DFT results

| compound | space group | system | functional | remark | isotropic component of the ⁴⁵Sc hyperfine interaction [MHz] | anisotropic hyperfine constant b of ⁴⁵Sc (A∥ = a + 2b) [MHz] |
|---|---|---|---|---|---|---|
| wurtzite AlN | P63mc, No. 186 | defect pair of substitutional Sc on the Al site and substitutional Hf on the Al site, charge -1, spin 1, about Cs symmetry, nucleus: Sc with 4 N at 2.09 to 2.15 Å, part of the defect, 2.79 Å from the atom with the most spin | DD-PBE0 on HSE06 geometries | transition-metal guests' couplings missed their lab check; the orbital term is left out, and may be large | 9.60 | 8.49 |